Simulation summary

Calculations on the conversion of Ta(NH)I2* to Ta(HI)NI* on N-terminated ε-TaN(10-11) with rev-vdW-DF2 yield a N-H distance in the transition state (breaking bond) of 1.87 Å, a I-H distance in the transition state (forming bond) of 1.72 Å, a magnitude of the transition state's imaginary frequency (rigid slab) of 518 cm-1, a net Bader charge on the adsorbate in the transition state of -0.75 e and a zero-point correction to the forward barrier of -0.17 eV. Calculations on the H-transfer step from adsorbed HN(CH3)2 to the Ir(111) surface, HN(CH3)2* → N(CH3)2* + H* with rev-vdW-DF2 yield a N-H distance in the transition state (breaking bond) of 1.62 Å, a magnitude of the transition state's imaginary frequency (rigid slab) of 889 cm-1, a net Bader charge on the adsorbate in the transition state of -0.02 e and a zero-point correction to the forward barrier of -0.26 eV. With rev-vdW-DF2, we obtain for the step in which adsorbed NH2 and adsorbed O react to give adsorbed NH and adsorbed OH on Mo(110) a N-H distance in the transition state (breaking bond) of 1.39 Å, a H-O distance in the transition state (forming bond) of 1.22 Å, a magnitude of the transition state's imaginary frequency (rigid slab) of 1420 cm-1, a net Bader charge on the adsorbate in the transition state of -1.59 e and a zero-point correction to the forward barrier of -0.16 eV. Calculations on the loss of one H atom from adsorbed HN(CH3)2 to the Al/Sc-terminated Al3Sc(111) surface, leaving N(CH3)2* and H* with rev-vdW-DF2 yield a N-H distance in the transition state (breaking bond) of 1.59 Å, a magnitude of the transition state's imaginary frequency (rigid slab) of 957 cm-1, a net Bader charge on the adsorbate in the transition state of -0.80 e and a zero-point correction to the forward barrier of -0.25 eV. Calculations on the Langmuir–Hinshelwood step NH3* + O* → NH2* + OH* on the Si termination of RhSi(011) (structure type MnP, lattice constants b < a < c) with rev-vdW-DF2 yield a N-H distance in the transition state (breaking bond) of 1.17 Å, a H-O distance in the transition state (forming bond) of 1.43 Å, a magnitude of the transition state's imaginary frequency (rigid slab) of 103 cm-1 and a net Bader charge on the adsorbate in the transition state of -1.44 e. Calculations on the H-transfer step from adsorbed NHN to the Rh(211) surface, NHN* → N2* + H* with rev-vdW-DF2 (remark: the barrier may be far too high, as the path may not begin at the reactant's lowest pose) yield a N-H distance in the transition state (breaking bond) of 1.21 Å, a magnitude of the transition state's imaginary frequency (rigid slab) of 656 cm-1, a net Bader charge on the adsorbate in the transition state of -0.39 e and a zero-point correction to the forward barrier of -0.21 eV. Calculations on the reaction CNH2* → CNH* + H* on Al/Ni-terminated NiAl(110) with rev-vdW-DF2 yield a N-H distance in the transition state (breaking bond) of 1.46 Å, a magnitude of the transition state's imaginary frequency (rigid slab) of 1275 cm-1, a net Bader charge on the adsorbate in the transition state of -1.61 e and a zero-point correction to the forward barrier of -0.18 eV. With rev-vdW-DF2, we obtain for the loss of one H atom from adsorbed Ti(NH)I to the N/Ti-terminated TiN(100) surface, leaving TiNI* and H* (remark: the barrier may be too low, as DFT didn't follow the whole path) a N-H distance in the transition state (breaking bond) of 1.43 Å, a magnitude of the transition state's imaginary frequency (rigid slab) of 1215 cm-1, a net Bader charge on the adsorbate in the transition state of -0.53 e and a zero-point correction to the forward barrier of -0.10 eV.